formula; system; theory; remark; result
subsurface interstitial B under the Al-terminated Al3Ti(110) surface; 1.4 B atoms/nm², most stable site 2.15 to 5 Å deep; RPBE on rescaled rev-vdW-DF2 geometries; the same calculation in rev-vdW-DF2 missed its lab check on pure metals; "incorporation energy of B with μ_B = E(BH3) − 3/2 E(H2) (gas-phase molecules, negative when exothermic) 0.07 eV; relative energy (on-surface boron taken as zero) -0.44 eV"
subsurface S_i in Cu(100); 1.7 S/nm², most stable site at a depth of 2.15–4.3 Å; r2SCAN+rVV10 on rescaled rev-vdW-DF2 geometries; the same calculation in rev-vdW-DF2 missed its lab check on pure metals; "energy of absorption of sulfur with respect to gaseous H2S minus H2 (negative when exothermic) 2.63 eV; relative energy (on-surface sulfur taken as zero) 4.67 eV"
interstitial O atom just below the stepped (211) surface of iridium; 1.4 O/nm², most stable site at a depth of 2.15–4.3 Å; r2SCAN+rVV10 on rescaled rev-vdW-DF2 geometries; the same calculation in rev-vdW-DF2 missed its lab check on pure metals; "energy of absorption of oxygen with respect to gaseous H2O minus H2 (negative when exothermic) 4.43 eV; relative energy (on-surface oxygen taken as zero) 4.66 eV"
O at a subsurface interstitial position under TiN(100); 1.4 × 10¹⁴ O atoms/cm², most stable position down to a depth of 2.15 Å; r2SCAN+rVV10 on rescaled rev-vdW-DF2 geometries; "the same calculation in rev-vdW-DF2 missed its lab check on pure metals; a host atom moved far off its site"; "energy of absorption of oxygen with respect to gaseous H2O minus H2 (negative when exothermic) 2.77 eV; relative energy (on-surface oxygen taken as zero) 3.52 eV"
atomic carbon occupying a subsurface interstice of silicon/titanium-terminated Ti5Si3(0001); 2.1 × 10¹⁴ C atoms/cm², most stable position down to a depth of 2.15 Å; rev-vdW-DF2; this method missed its lab check on pure metals; "carbon absorption energy from CH4 gas with release of 2 H2 to the gas phase (positive = endothermic) -1.46 eV; relative energy (on-surface carbon taken as zero) -2.29 eV"
subsurface interstitial H beneath the ferromagnetic Ni(100) surface; 1.8 H/nm², most stable site at a depth of 2.15–4.3 Å; BEEF-vdW on rescaled rev-vdW-DF2 geometries; -; ΔE_abs for ½ H2(g) → H(abs) (exothermic negative) 0.29 eV